First-principles data

| Crystal | System | Theory | Remark | Energy change on reactive adsorption of the gas-phase molecule (negative if exothermic) [eV] |
|---|---|---|---|---|
| HfCp(NMe2)3 adsorbed on bare TiN(111), ending in Ti | coverage 0.68 per nm², reacted: split into HfC11H20N3 (on Ti) and 3 × H (on Ti), 3 Hf-C and 4 C-H bonds opened and 1 Hf-H bond formed | vdW-DF2 | the same calculation in r2SCAN+rVV10 missed its lab check; other products may be lower | -7.68 |
| SF₄ adsorbate on non-crystalline Al₂O₃ with an areal density of 7.2 OH groups per nm² | coverage 0.90 per nm², reacted: split into SOF2 (with O from the surface, unbound), HF (with H from the surface, unbound) and F (on Al), 2 S-F bonds opened | ωB97M-V//r²SCAN+rVV10 | not checked against measurements; one small patch, and a learned potential made the glass; the surface is metastable, as it has a lower form; other products may be lower | -2.97 |
| Hf(NEtMe)4 adsorbed on α-cristobalite SiO2(101) with 4.9 single silanols per nm² | coverage 0.61 per nm², reacted: HfC12H34N4 (with H2 from the surface, on O) | HSE06-D3//r²SCAN+rVV10 | the same calculation in r2SCAN+rVV10 missed its lab check; other products may be lower | -2.96 |
| MoCl₅/monoclinic HfO₂(1̄11) adsorption system, bare surface | coverage 0.76 per nm², reacted: split into MoCl4 (on Hf and O) and Cl (on Hf), 1 Mo-Cl bond opened | RPBE-D3//r²SCAN+rVV10 | not checked against measurements; other products may be lower | -3.86 |
| adsorbed H₂O₂ on Si(111):CH₃ with every surface Si site bearing one CH₃ | coverage 0.87 per nm², reacted: split into OH2 (unbound) and O (on Si), 1 O-O and 1 O-H bonds opened and 1 O-H bond formed | r²SCAN+rVV10 | not checked against measurements; other products may be lower | -4.47 |
| PH₃ adsorbed on the clean Ir(111) surface | coverage 0.98 per nm², reacted: split into PH2 (on Ir) and H (on Ir), 1 P-H bond opened | vdW-DF2 | the same calculation in r2SCAN+rVV10 missed its lab check; other products may be lower | -1.43 |
| GaEt3 adsorbed on bare Ge(100), with buckled dimers (p(2×2)) | coverage 0.78 per nm², reacted: split into GaC4H10 (on Ge) and C2H5 (on Ge), 1 Ga-C bond opened | rev-vdW-DF2//r²SCAN+rVV10 | the same calculation in r2SCAN+rVV10 missed its lab check; other products may be lower | -2.05 |
| Si2Cl6 adsorbed on hydroxylated hexagonal La2O3(0001), with 10.0 OH per nm² | coverage 0.83 per nm², reacted: split into Si2Cl5 (on O) and Cl (on La), 1 Si-Cl bond opened | r²SCAN+rVV10 | not checked against measurements; one of several forms of this termination; the surface is metastable, as it has a lower form; other products may be lower | -3.23 |
| RuCp2 adsorbate on the bare Ru(0001) surface | coverage 0.99 per nm², reacted: split into RuC10H9 (on Ru) and H (on Ru), 2 Ru-C and 1 C-H bonds opened | r²SCAN+rVV10 | this method missed its lab check; other products may be lower | -2.63 |
| F₂ adsorbed on the clean Co(0001) surface | coverage 1.19 per nm², reacted: split into 2 × F (on Co), 1 F-F bond opened | rev-vdW-DF2 | the same calculation in r2SCAN+rVV10 missed its lab check | -6.42 |
| adsorbed HfI₄ on clean RuO₂(110) | coverage 0.85 per nm², reacted: split into HfI3 (on O and Ru) and I (on Ru), 1 Hf-I bond opened | r²SCAN+rVV10 | this method missed its lab check; the slab's magnetism is unchecked; the slab's magnetism is probably much exaggerated; other products may be lower | -5.16 |
| acetic acid adsorbed on hydroxylated monoclinic ZrO2(-111), with 4.5 bridging OH per nm² | coverage 0.75 per nm², reacted: split into C2H3O2 (on Zr) and H (on O), 1 O-H bond opened | r²SCAN+rVV10 | not checked against measurements; other products may be lower | -1.77 |
| HfI4 adsorbed on bare NiSi(010), in the setting Pnma, whose b is the shortest axis | coverage 0.89 per nm², reacted: split into HfI2 (on Ni and Si), I (on Ni) and I (on Si), 2 Hf-I bonds opened | r²SCAN+rVV10 | not checked against measurements; the thin slab distorts; the surface is metastable, as it has a lower form; other products may be lower | -3.32 |
| HF adsorbed on bare 4H-SiC(11-20) | coverage 0.93 per nm², reacted: split into F (on Si) and H (on C), 1 F-H bond opened | r²SCAN+rVV10 | this method missed its lab check | -3.94 |
| SiH3(NEt2) adsorbed on bare RuAl(110) | coverage 1.00 per nm², reacted: split into SiC4H11N (on Al and Ru) and 2 × H (on Ru), 2 Si-H bonds opened | r²SCAN+rVV10 | this method missed its lab check; other products may be lower | -4.25 |
| O₂ on Si₀.₅Ge₀.₅(100)-(2×1):H, one H on every dimer atom | coverage 0.82 per nm², reacted: 2 of its O on 1 Si, inserted into a surface bond, and in the surface 1 Si-Si bond opened | RPBE-D3//r²SCAN+rVV10 | not checked against measurements; one random arrangement of the alloy; other products may be lower | -1.64 |
| trisilylamine adsorbed on bare amorphous InGaZnO4 | coverage 0.86 per nm², reacted: split into Si3NH8 (on O and Zn) and H (on Ga), 1 Si-H bond opened | ωB97M-V//r²SCAN+rVV10 | not checked against measurements; one small patch, and a learned potential made the glass; other products may be lower | -3.06 |
| AsH₃ adsorbed on the clean Pt(111) surface | coverage 0.94 per nm², reacted: split into As (on Pt) and 3 × H (on Pt), 3 As-H bonds opened | vdW-DF2 | the same calculation in r2SCAN+rVV10 missed its lab check; other products may be lower | -2.64 |
| Hf(OtBu)4 adsorbed on hydroxylated anatase TiO2(001), with 4.7 terminal OH per nm² | coverage 0.39 per nm², reacted: HfC16H37O4 (with H from the surface, on O) | RPBE-D3//r²SCAN+rVV10 | not checked against measurements; the real surface's reconstruction is left out; other products may be lower | -1.62 |
| Si₂H₆ adsorbed on the clean Mo(110) surface | coverage 0.89 per nm², reacted: split into 2 × SiH3 (on Mo), 1 Si-Si bond opened | RPBE | the same calculation in r2SCAN+rVV10 missed its lab check; other products may be lower | -3.59 |
| SOCl₂ adsorbed on the clean Cu(111) surface | coverage 1.14 per nm², reacted: split into SO (on Cu) and 2 × Cl (on Cu), 2 S-Cl bonds opened | rev-vdW-DF2 | the same calculation in r2SCAN+rVV10 missed its lab check | -3.62 |
| CF2 adsorbed on bare W(110) | coverage 0.88 per nm², reacted: split into CF (on W) and F (on W), 1 C-F bond opened | vdW-DF2 | the same calculation in r2SCAN+rVV10 missed its lab check; other products may be lower | -4.52 |
| Mo(CO)₆ on amorphous Si₃N₄ (4.3 NH₂ and 4.3 NH per nm²) | coverage 0.86 per nm², reacted: MoC6H2NO6 (with NH2 from the surface, on Si) | ωB97M-V//r²SCAN+rVV10 | not checked against measurements; one small patch, and a learned potential made the glass; the surface is metastable, as it has a lower form; other products may be lower | -0.44 |
| MoO₂Cl₂ adsorption on clean Ia-3 Y₂O₃(111) | coverage 0.52 per nm², reacted: split into MoO2Cl (on O and Y) and Cl (on Y), 1 Mo-Cl bond opened | ωB97M-V//r²SCAN+rVV10 | not checked against measurements; other products may be lower | -4.42 |